First-principles data

Cs$_{3}$K$_{2}$AgSb$_{2}$ (No. 166), -4.5% biaxial strain parallel to (0001), zero out-of-plane strain
functional: PET-OMAD-S (machine-learned potential)
elastic strain energy: 22.43 meV atom⁻¹
⟨σ$_{∥}$⟩ (tension positive): -2.253 GPa

zinc-blende ZnS (No. 216), under uniaxial strain of +1% in the [110] direction
functional: r²SCAN
elastic strain energy: 0.542 meV atom⁻¹
longitudinal stress in uniaxial tension (+) or compression (−): 0.961 GPa

PbSnSe$_{2}$ (No. 123), +1.6% biaxial strain parallel to (001), zero out-of-plane strain
functional: r2SCAN+SOC
elastic strain energy: 6.037 meV atom⁻¹
⟨σ$_{∥}$⟩ (tension positive): 2.090 GPa

LiSnBr$_{3}$ (No. 11), under +1.12% shear between [100] and [010]
functional: PBEsol
elastic strain energy: 0.021 meV atom⁻¹
shear stress σ$_{s}$: 0.020 GPa

fluorite-type cobalt disilicide, (001) biaxial strain, ε = +2%
functional: GFN1-xTB (tight binding)
elastic strain energy: 5.589 meV atom⁻¹
⟨σ$_{∥}$⟩ (tension positive): 3.261 GPa

MgMoN$_{2}$ (No. 194), under uniaxial strain of +1% in the [0001] direction
functional: AM05
elastic strain energy: 1.401 meV atom⁻¹
longitudinal stress in uniaxial tension (+) or compression (−): 5.066 GPa

BaIn$_{2}$TeSe$_{3}$ (No. 5), (100) biaxial strain, ε = -3%
functional: rev-vdW-DF2
elastic strain energy: 9.638 meV atom⁻¹
⟨σ$_{∥}$⟩ (tension positive): -1.616 GPa

In$_{2}$Ga$_{3}$As$_{4}$Sb (No. 160), (0001) biaxial strain, ε = +1%
functional: SG4
elastic strain energy: 1.797 meV atom⁻¹
⟨σ$_{∥}$⟩ (tension positive): 1.154 GPa

Pt$_{3}$Au$_{6}$ZnHg$_{2}$ (No. 35), (100) biaxial strain, ε = -2%
functional: HSE06
remark: doubtful
elastic strain energy: 5.485 meV atom⁻¹

trizirconium tetranitride (Zr$_{3}$N$_{4}$) (No. 166), (0001) biaxial strain, ε = +1.6%
functional: r²SCAN
elastic strain energy: 8.725 meV atom⁻¹
⟨σ$_{∥}$⟩ (tension positive): 7.131 GPa

Ba$_{2}$NF (No. 166), (0001) biaxial strain, ε = +2.4%
functional: PBEsol
elastic strain energy: 7.502 meV atom⁻¹
⟨σ$_{∥}$⟩ (tension positive): 2.209 GPa

Hf$_{5}$ZrO$_{6}$ (No. 174), under +4.5% shear between [1$\bar{1}$00] and [0001]
functional: HISS
elastic strain energy: 12.42 meV atom⁻¹
shear stress σ$_{s}$: 7.115 GPa

SnSi$_{7}$ (No. 8), (001) biaxial strain, ε = -0.8%
functional: GFN1-xTB (tight binding)
elastic strain energy: 1.306 meV atom⁻¹
⟨σ$_{∥}$⟩ (tension positive): -1.145 GPa

aluminium tetraoxycarbide (Al$_{4}$CO$_{4}$) (No. 36), (001) biaxial strain, ε = -0.5%
functional: LDA
elastic strain energy: 0.474 meV atom⁻¹
⟨σ$_{∥}$⟩ (tension positive): -1.259 GPa

ZrSn$_{2}$S$_{3}$Se$_{3}$ (No. 156), (0001) biaxial strain, ε = +0.5%
functional: r2SCAN+D3(BJ)
elastic strain energy: 0.570 meV atom⁻¹
⟨σ$_{∥}$⟩ (tension positive): 0.736 GPa

Na$_{2}$InGaH$_{4}$ (No. 38), under uniaxial strain of +0.8% in the [001] direction
functional: PBEsol+D3
elastic strain energy: 0.114 meV atom⁻¹
longitudinal stress in uniaxial tension (+) or compression (−): 0.286 GPa

ZnAlBO4 (I-4), -1.6% biaxial strain in the (001) plane
functional: r2SCAN+D4
elastic strain energy: 3.156 meV atom⁻¹
⟨σ$_{∥}$⟩ (tension positive): -3.134 GPa

MgZnSe$_{2}$ (No. 115), (001) biaxial strain, ε = +2.25%
functional: mBEEF
elastic strain energy: 6.638 meV atom⁻¹
⟨σ$_{∥}$⟩ (tension positive): 1.867 GPa

Li$_{2}$AgBiBr$_{6}$ (No. 146), (0001) biaxial strain, ε = +3%
functional: MACE-MPA-0 (machine-learned potential)
elastic strain energy: 6.051 meV atom⁻¹
⟨σ$_{∥}$⟩ (tension positive): 1.085 GPa

PdTeO$_{3}$ (No. 11), (001) biaxial strain, ε = +0.5%
functional: r2SCAN+rVV10
elastic strain energy: 0.110 meV atom⁻¹
⟨σ$_{∥}$⟩ (tension positive): 0.238 GPa

InGaS$_{2}$Se (No. 36), under uniaxial strain of -2.25% in the [010] direction
functional: r2SCAN+D3(BJ)
elastic strain energy: 1.400 meV atom⁻¹
longitudinal stress in uniaxial tension (+) or compression (−): -0.894 GPa

gallium(II) oxide (GaO) (No. 71), (001) biaxial strain, ε = +4.5%
functional: r²SCAN
elastic strain energy: 41.78 meV atom⁻¹
⟨σ$_{∥}$⟩ (tension positive): 10.39 GPa

ilmenite nickel titanium trioxide (No. 148), under uniaxial strain of +4.5% in the [1$\bar{1}$00] direction
functional: rigid-ion Morse (force field)
remark: not the ground state
elastic strain energy: 15.37 meV atom⁻¹
longitudinal stress in uniaxial tension (+) or compression (−): 10.00 GPa

wurtzite gallium mononitride (No. 186), (10$\bar{1}$0) biaxial strain, ε = +1%
functional: TM
elastic strain energy: 2.809 meV atom⁻¹
⟨σ$_{∥}$⟩ (tension positive): 3.333 GPa